DFT results

Cu2SrGeS4 [P3_221], at 300 K by DFT-r2SCAN => frequency at which the normalised accumulated lattice thermal conductivity for 100 nm crystallites reaches 50% 42 cm^-1, frequency at which the normalised accumulated lattice thermal conductivity for 100 nm crystallites reaches 90% 65 cm^-1
LiCrMo2O8 [P-1], at 300 K by r²SCAN+U => frequency at which the normalised accumulated lattice thermal conductivity for 100 nm crystallites reaches 50% 60 cm^-1, frequency at which the normalised accumulated lattice thermal conductivity for 100 nm crystallites reaches 90% 400 cm^-1
WSrON2 [Pca2_1], at 600 K by DFT-r2SCAN => frequency at which the normalised accumulated lattice thermal conductivity for 100 nm crystallites reaches 50% 89 cm^-1, frequency at which the normalised accumulated lattice thermal conductivity for 100 nm crystallites reaches 90% 453 cm^-1
IrY6O12 [R-3], at 300 K by DFT-r2SCAN => frequency at which the normalised accumulated lattice thermal conductivity for 100 nm crystallites reaches 50% 77 cm^-1, frequency at which the normalised accumulated lattice thermal conductivity for 100 nm crystallites reaches 90% 209 cm^-1
TaGaZn2N4 [Pmn2_1], at 300 K by DFT-r2SCAN => frequency at which the normalised accumulated lattice thermal conductivity for 100 nm crystallites reaches 50% 95 cm^-1, frequency at which the normalised accumulated lattice thermal conductivity for 100 nm crystallites reaches 90% 173 cm^-1
Al2BaTeO6 [C2/c], at 600 K by DFT-r2SCAN => frequency at which the normalised accumulated lattice thermal conductivity for 100 nm crystallites reaches 50% 63 cm^-1, frequency at which the normalised accumulated lattice thermal conductivity for 100 nm crystallites reaches 90% 345 cm^-1
Ga2BaSiS6 [P1], at 300 K by DFT-r2SCAN => frequency at which the normalised accumulated lattice thermal conductivity for 100 nm crystallites reaches 50% 40 cm^-1, frequency at which the normalised accumulated lattice thermal conductivity for 100 nm crystallites reaches 90% 182 cm^-1
ScCl3 [R-3], at 300 K by r²SCAN+rVV10 => frequency at which the normalised accumulated lattice thermal conductivity for 100 nm crystallites reaches 50% 54 cm^-1, frequency at which the normalised accumulated lattice thermal conductivity for 100 nm crystallites reaches 90% 141 cm^-1
Cs4CaNi3F12 [R-3m], at 300 K by r²SCAN+U => frequency at which the normalised accumulated lattice thermal conductivity for 100 nm crystallites reaches 50% 46 cm^-1, frequency at which the normalised accumulated lattice thermal conductivity for 100 nm crystallites reaches 90% 245 cm^-1
Y2Se2S [Immm], at 300 K by r²SCAN+rVV10 => frequency at which the normalised accumulated lattice thermal conductivity for 100 nm crystallites reaches 50% 74 cm^-1, frequency at which the normalised accumulated lattice thermal conductivity for 100 nm crystallites reaches 90% 153 cm^-1
Nb3Rb2Cl9 [C2/m], at 600 K by r²SCAN+rVV10 => frequency at which the normalised accumulated lattice thermal conductivity for 100 nm crystallites reaches 50% 21 cm^-1, frequency at which the normalised accumulated lattice thermal conductivity for 100 nm crystallites reaches 90% 78 cm^-1
Ba3Se2S [Immm], at 600 K by r²SCAN+rVV10 => frequency at which the normalised accumulated lattice thermal conductivity for 100 nm crystallites reaches 50% 54 cm^-1, frequency at which the normalised accumulated lattice thermal conductivity for 100 nm crystallites reaches 90% 95 cm^-1